F dopant at the O site of amorphous Ga-Zn-O with cation ratio Ga:Zn = 5:1, O site, originally CN = 4 with r(Ga–O) = 1.90, 1.92 Å and r(Zn–O) = 2.01, 2.12 Å / DD-PBE0 (remark: a learned potential made the glass; not checked against measurements; one site in one model; includes a lasting rearrangement of the glass) / reaction energy of filling the O vacancy (negative if favourable) (from ½F2, charge 0 when empty and +1 when filled, Fermi level at the conduction band minimum): -3.89 eV
gaseous Al2(C4H11OSi)2(CH2SiMe3)4 in the saturated vapor over solid Al2(C4H11OSi)2(CH2SiMe3)4 (C4H11OSi has SMILES C[Si](C)(C)C[O-], CH2SiMe3 has SMILES C[Si](C)(C)[CH2-]), molecular crystal, space group P-1, Z = 2 in the primitive cell, hypothetical structure based on the Ga analogue / r2SCAN-D4//rev-vdW-DF2 (remark: the same calculation in rev-vdW-DF2 missed its lab check on differences between like compounds; melting and decomposition are ignored; this method overstates metal-organics' vapor pressures, on average over tenfold) / mole fraction (at the temperature where the vapor pressure is 1 Torr): 1
β-carborundum, point defect Er_Si, neutral charge state with 1 unpaired electron / r2SCAN meta-GGA / distance from Er to C (the 3 nearest C): 2.19 Å / stretching force constant between Er and C (the 3 nearest C): 12.3 eV/Å² / distance from Er to C (the 4th nearest C): 2.21 Å / stretching force constant between Er and C (the 4th nearest C): 10.2 eV/Å²
α-cristobalite SiO2(101) with 4.9 single silanols per nm², loss peak (mostly the Si-O stretch of O bonded to Ge and Si) in the infrared difference spectrum (after less before, reacting groups only, field normal to the surface, 20 cm-1 line width) of the step Ge-O-H* + Hf(NMe2)4 → Ge-O-Hf(NMe2)3* + HNMe2 (earlier: GeCl4 binds at O-H and loses Cl as HCl, then H2O replaces the grafted group's Cl with OH, releasing HCl (three times)), 1.6 nm² cell / r2SCAN+rVV10 (remark: such values missed their lab check in r2SCAN+rVV10; the product may have lower forms) / harmonic wavenumber: 1139 cm-1
β-trisilicon tetranitride, point defect Tc_Si, spin-polarized, total moment 0 μB at charge state -3 and 1 μB at charge state -4, not the lowest-energy structure but a metastable one at charge state -4 / r2SCAN meta-GGA (remark: one charge is never the lowest (negative U); an unsure charge correction; one charge would lose its carrier to a band) / mass-weighted displacement ΔQ between the charge states (-3/-4): 2.72 amu^½ Å / largest displacement of an atom between the charge states (-3/-4): 0.27 Å
amorphous In-Ga-Zn oxide (In:Ga:Zn = 1:4:1), Ga atom (with a share of the trapped electrons; neighbours O at 1.85, 1.91 and 2.02 Å; nearest metal In at 2.67 Å; 1.52 Å from the defect) at an O vacancy (charge 0; the missing O was bonded to 1 In, 1 Ga and 1 Zn; nearest metals Ga at 1.5 Å, In at 1.6 Å, Zn at 2.2 Å, Ga at 3.3 Å and Ga at 3.6 Å) / HSE06 ΔSCF on r2SCAN geometries (remark: not checked against measurements; a learned potential made the glass) / core-level Ga 2p binding-energy shift (relative to its element's mean in the defect-free film): 0.09 eV
SiHCl2 adsorbed on Si-terminated tetragonal MoSi2(112) precovered with 3.6 (Cp) per nm², 1.65 nm² cell / r2SCAN+rVV10//rev-vdW-DF2 (remark: the same calculation in rev-vdW-DF2 missed its lab check on clean surfaces; the layer rearranges into a higher form than its reference, and a lower one may exist; an adsorbed state may be short-lived; the search may have missed a lower arrangement of the layer; the clean surface's cell may differ in width) / change in adsorption energy from the clean surface (positive if weaker): 1.13 eV
the second transition state in the aqueous cleavage of the Hf-O bond of Hf(OH)3-OHf(OH)3 (a cluster model of HfO2) by F⁻, 3 further explicit waters, etchant at 1 mol/L, a path on which the metal first binds the new group; at this point: Hf-O breaks / B3LYP-D4/C-PCM / magnitude of the imaginary frequency: 73 cm-1
a Ga dangling bond (backed by three N) near the interface of SiO2 on the polar faces of Al0.25Ga0.75N, 0.6 Å into the Al0.25Ga0.75N from interface 1, the metal face, (0001), of Al0.25Ga0.75N against SiO2, total charge 0, reaction: among the atoms of Ga-Cl + H2O, a step that breaks Al-Cl and forms Al-O / r2SCAN+rVV10 (remark: one path at one site in one model; a more direct path may be much lower; may include a change elsewhere in the stack; not checked against measurements) / energy of the transition state relative to the neutral passivated site alone and H2O in the gas: 0.11 eV
amorphous ternary oxide containing indium and zinc in a mole ratio of 2 to 1, O atom (bonded to 3 In and 1 Zn; 3.55 Å from the defect) at an O vacancy (charge +2; the missing O was bonded to 2 In and 1 Zn; nearest metals In at 2.4 Å, Zn at 2.6 Å, In at 2.8 Å, In at 3.0 Å and In at 3.1 Å) / r2SCAN meta-GGA (remark: such values missed their lab check; a learned potential made the glass; the sign means little, as η is near 1) / quadrupole coupling C_Q of ¹⁷O: -3.36 MHz / field-gradient asymmetry η: 0.93
amorphous ternary oxide containing gallium and zinc in a mole ratio of 1 to 5, O atom (bonded to 4 Zn; 3.35 Å from the defect) at an O vacancy holding one H (charge +1; as H on metal; the missing O was bonded to 4 Zn; nearest metals Zn at 1.6 Å, Zn at 2.0 Å, Zn at 2.1 Å, Zn at 2.9 Å and Zn at 3.5 Å) / LAK on r2SCAN geometries (remark: such values missed their lab check; a learned potential made the glass) / quadrupole coupling C_Q of ¹⁷O: -1.68 MHz
Ni2Al3 (space group No. 164), vacancy-mediated migration of Sc, Sc substituting for Ni together with an Ni vacancy as the initial state, whose lowest-energy solute-vacancy complex places Sc on an Al site / PBEsol on r2SCAN geometries (remark: not checked against measurements; may not be converged with the cell's size; the host rearranges differently round the pair and the lone vacancy) / solute-vacancy binding energy (positive if they attract): 1.48 eV
HCHO(ad) → CH2(ad) + O(ad) on Cp/Ru(0001) (Cp precoverage 1.9 × 10¹⁴ cm⁻²), slab cell with a surface area of 1.59 nm² / harmonic transition-state theory on rev-vdW-DF2 (remark: this method missed its lab check on clean surfaces' barriers; any barrier to entering the layer is left out) / log10 of the reaction probability per collision from the gas (300 °C, if the layer doesn't block it): -0.1
zinc-blende ZnS (space group F-43m), Pb on Zn's site, net spin 0 μB at charge +2 and 1 μB at charge +1 / HISS (remark: such barriers missed their lab check, and real ones can be far lower) / Marcus capture barrier (electron capture at charge +2): 2.02 eV / classical capture barrier from the configuration-coordinate curves (hole capture at charge +1): 0.06 eV / Marcus capture barrier (hole capture at charge +1): 0.04 eV
amorphous InGaZnO_x (In/Ga/Zn molar ratio 5/1/6), Zn atom (neighbours O at 1.92, 1.95, 2.05 and 2.12 Å; nearest metal Zn at 2.80 Å; 2.23 Å from the defect) at interstitial H (charge +1; as a hydroxyl; nearest metals Zn at 2.2 Å, In at 2.5 Å, Zn at 2.5 Å, In at 2.5 Å and In at 2.6 Å) / LAK on r2SCAN geometries (remark: such values missed their lab check; a learned potential made the glass) / quadrupole coupling C_Q of ⁶⁷Zn: 29.4 MHz / field-gradient asymmetry η: 0.38
clean m-HfO2(-111), one impact of a neutral 50 eV Ar atom, incident at 75° from the normal, on a line that passes 0.52 Å from O at the top and 1.84 Å from Hf 0.9 Å below the top, slab at 0 K, depths below the host's highest atom, negative above it / r2SCAN molecular dynamics (remark: one trajectory, not a mean) / depth of the projectile (at 112.5 fs): -3.09 Å
initially bare Cu(110), then modified (added S: 8.4 per nm²), recoil ejection of S from the surface, kick along the outward normal to the S atom, which has 4 S-Cu bonds to the surface and is outermost, 0.72 nm² cell at 0 K, one trajectory after a recoil of 6.292 eV / r2SCAN molecular dynamics / force pulling the S back (at 8.74 fs): 1.92 eV/Å / force pulling the S back (at 18.4 fs): 2.55 eV/Å / force pulling the S back (at 27.53 fs): 2.35 eV/Å / force pulling the S back (at 40.1 fs): 1.73 eV/Å / force pulling the S back (at 54.72 fs): 1.48 eV/Å / force pulling the S back (at 75.26 fs): 1.02 eV/Å
first transition state in the aqueous oxidation of the Ge-Si bond of Ge(SiH3)2(OH)-SiH3 (a cluster model of SiGe) by H2O2 with NH3, 3 further explicit waters, etchant at 1 mol/L, its parts already together, multistep oxidation; at this point: Si-O forms and H transfer / ωB97M-V/SMD//B3LYP-D4 / Ge-Si Wiberg bond order (bond to the leaving group): 0.95 / intrinsic atomic orbital charge on the central Ge: 0.31 e / intrinsic atomic orbital charge on the leaving Si: 0.47 e
polar orthorhombic (Pca21) HfO2 with Si on 3.12% of the cation sites and Ce on 3.12% of the cation sites, stress-free, one quasi-random Hf30SiCeO64 cell, uniform polarization reversal with oxygen crossing the cation planes, through Pbcm / r2SCAN meta-GGA (remark: the same calculation in r2SCAN+rVV10 missed its lab check; real films switch at far lower fields) / intrinsic coercive field from the path's steepest slope (forward): 18.4 MV/cm / intrinsic coercive field from the path's steepest slope (backward): 20.3 MV/cm
Pca2₁ HfO2 with Al on 6.25% and Ta on 6.25% of the cation sites, (001) layer under equibiaxial strain of -2%, one Hf28Al2Ta2O64 special quasi-random cell, domain-wall-free switching with interchange of spacer and polar sublayers / HSE06 on r2SCAN+rVV10 geometries (remark: not checked against measurements) / switching barrier: 84.5 meV per formula unit
Ta4N3 (space group No. 139), point defect Sb_N, vacancy-ordered rock-salt structure, lowest-energy inequivalent site / r2SCAN meta-GGA / Bader charge of Sb: -1.12 e / magnetic moment of Sb: 0 μB / relaxation volume: 22.1 Å³ / shortest Sb-Ta distance: 2.51 Å / shortest Sb-N distance: 3.08 Å
amorphous InGaZnO_x (In/Ga/Zn molar ratio 2/3/1), 102 O atoms, melt-quench model no. 4, without defects / r2SCAN meta-GGA (remark: not checked against measurements; a learned potential made the glass) / standard deviation over atoms of the initial-state O 1s shift: 0.35 eV / lowest initial-state O 1s binding-energy shift (relative to their mean): -0.91 eV / highest initial-state O 1s binding-energy shift (relative to their mean): 1.05 eV
clean Pd(111) surface, surface Pd atom (bonded to 9 Pd, and to O of the adsorbate; 0.1 Å above the adsorbate-free surface's top heavy atom; one of 3 alike) beside adsorbed atomic O, 0.95 nm⁻² coverage / RPBE ΔSCF on r2SCAN+rVV10 geometries / core-level Pd 3d5/2 binding energy (from the Fermi level, calibrated to one measured line): 335.49 eV / core-level Pd 3d5/2 binding-energy shift (relative to the substrate's own line): 0.40 eV
Si (space group Fd-3m), interstitial Ca at the perfect screw dislocation, Burgers vector 1/2⟨110⟩, line along ⟨110⟩, core structure: glide set, reconstructed with a double period, one defect per 15.4 Å of line / dielectric-dependent r2SCAN hybrid on r2SCAN geometries (remark: the same calculation in r2SCAN missed its lab check) / binding energy to the dislocation (positive if they attract, Fermi level at mid-gap, charge +1 at the core and +2 in the bulk): 2.27 eV
theta-aluminum(III) oxide, (F_O + Mg_Al) complex, charge +1, spin 1/2, on the O site with 3 Al at a mean 1.83 Å and the Al site with 6 O at a mean 1.93 Å, about C1 symmetry, nucleus: Al with 6 O at 1.87 to 1.98 Å, 1.98 Å from the atom with the most spin / PBEsol on HSE06 geometries (remark: HSE06, which gave the structure, may spread the hole too far) / quadrupole coupling eQVzz/h of ²⁷Al: 3.07 MHz / net spin on the atom (in its Voronoi cell): -0.004 electrons
gas-phase protolysis of the iridium hexafluoroacetylacetonate Ir(hfac)(CO)2 by N2H4 to Ir(NH2NH)(CO)2 + enol Hhfac, Hhfac: hexafluoroacetylacetone (enol), hfac: hexafluoroacetylacetonate / ωB97M-V//ωB97X-D3(BJ) (remark: this method missed its lab check on activation energies) / transition-state enthalpy at 298 K (relative to the separated reactants, singlet path, step 1 of 2): 44.3 kJ/mol
wurtzite aluminium nitride, (C_N + Ca_Al) complex, charge +1, spin 1/2, about Cs symmetry, nucleus: Al with 4 N at 1.85 to 1.91 Å, 1.91 Å from the atom with the most spin, mean of 2 alike / PBEsol on HSE06 geometries (remark: this charge is never the stable one) / net spin on the atom (in its Voronoi cell): -0.002 electrons
GaAs (F-43m) with Sn replacing 3.12% of the As atoms (6.9×10²⁰ cm⁻³), periodic neutral impurities, r2SCAN lattice of the undoped host, spin-orbit coupling neglected / LAK on r2SCAN geometries (remark: the same calculation in HSE06 missed its lab check) / calculated change in the band gap on doping (between the host-like band edges): -0.197 eV
W(110), with half a layer of O in threefold hollows (2×1), C atom (in CO; bonded to O, and to 3 W of the surface) of reacted Mo(CO)6 (split into C5MoO5 (on O) and CO (on W)), coverage 0.88 per nm² / PBEsol ΔSCF on r2SCAN+rVV10 geometries (remark: its lab check passed, but had no case like this; other products may be lower) / core-level C 1s binding energy (from the Fermi level, calibrated to one measured line): 285.27 eV
reaction Ir(cyclo[CCHCHCHCH])* → Ir* + cyclo[CCHCHCHCH]* on Si-terminated IrSi(011) (axes b < a < c) precovered with 15.3 Si per nm², slab cell with a surface area of 1.57 nm² / rev-vdW-DF2 (remark: this method missed its lab check on clean surfaces' barriers; the surface itself rearranges; an adsorbed state may be short-lived; the saddle has no imaginary mode on a rigid slab; the layer is metastable) / reverse activation barrier from the separately adsorbed products: 1.51 eV
wurtzite GaN (space group P63mc), Fe on Ga's site next to a vacancy of N, net spin 5 μB at charge +1 and 4 μB at charge 0 / r2SCAN meta-GGA (remark: this method missed its lab check) / transition level above valence band (+1/0): 1.18 eV / transition level below conduction band (+1/0): 1.19 eV
adsorbed SiH2I on the Si-terminated CoSi2(111) slab with a preadsorbed iPr-dad coverage of 0.7 nm⁻², 1.49 nm² cell, iPr-dad: 1,4-diisopropyl-1,4-diazabutadiene / optB88-vdW//rev-vdW-DF2 (remark: the same calculation in rev-vdW-DF2 missed its lab check on clean surfaces; the clean surface's cell may differ in width) / change in adsorption energy from the clean surface (positive if weaker): -0.23 eV